DFT results

- PdAu<sub>6</sub>In [I4/mmm]: PET-OMat-S (machine-learned potential) (remark: without LO-TO splitting) highest zone-center phonon frequency 141 cm⁻¹
- In<sub>4</sub>GaAs<sub>5</sub> [I-4]: DFT (LDA) (remark: doubtful: it includes the strain energy of another functional's geometry) formation energy -0.22 eV per atom
- Cu2HfP2 [P-3m1], -1.5% biaxial strain in the (0001) plane: TM density of states within about 0.2 eV of the Fermi level 0.134 states/eV per atom, energy relative to the unstrained cell 6.600 meV/atom, mean in-plane stress, positive in tension -4.499 GPa
- In<sub>4</sub>Al<sub>3</sub>P<sub>6</sub>As [R3m]: DFT (r2SCAN) lattice constant a 4.062 Å, lattice constant c 69.81 Å, density 3.999 g/cm³, mean distance to the nearest neighbour 2.451 Å
- LiZn<sub>2</sub>ScO<sub>4</sub> [Aem2]: rigid-ion Morse (force field) (remark: doubtful: it relaxed to a cell whose proportions differ from the given one's by over 8%) shear modulus (Hill average) 24.22 GPa, Young's modulus (Hill average) 66.91 GPa, highest zone-centre vibration of the computed cell 764.3 cm⁻¹, energy relative to the I-42m order 9.384 meV/atom, Poisson's ratio (Hill average) 0.381, longitudinal speed of sound in a polycrystal 5.463 km/s
- C<sub>12</sub>H<sub>10</sub>Cl<sub>2</sub>HgN<sub>2</sub>O<sub>4</sub> [P-1]: rVV10 mean electron effective mass 4.82 electron masses
- Ti<sub>5</sub>Cu<sub>3</sub>Ru<sub>2</sub> [P3m1]: hybrid DFT (HSE06) (remark: doubtful: it includes the strain energy of another functional's geometry) formation energy 0.08 eV per atom
- BaPrAlO<sub>4</sub> [Cmcm]: DFT (PBEsol) formation energy -3.11 eV per atom
- Sc<sub>5</sub>AlGaN<sub>7</sub> [R3m]: PET-OMat-S (machine-learned potential) (remark: without LO-TO splitting) highest zone-center phonon frequency 662 cm⁻¹
- zirconium trisulphide [P2<sub>1</sub>/m], under uniaxial strain of -1.5% in the [001] direction: rev-vdW-DF2 mean electron effective mass 0.82 electron masses
- B<sub>2</sub>AsBi [R3m]: hybrid DFT (HSE06) theoretical smallest direct gap 0.844 eV
- CoFe<sub>8</sub>Pt<sub>3</sub> [P2/m]: PET-OMat-S (machine-learned potential) (remark: without LO-TO splitting) highest zone-center phonon frequency 263 cm⁻¹